DFT results

1. tetragonal BaO2 (I4/mmm), +2.4% shear strain between [001] and [110]: r²SCAN strain energy 0.929 meV/atom, shear stress σ_s 0.750 GPa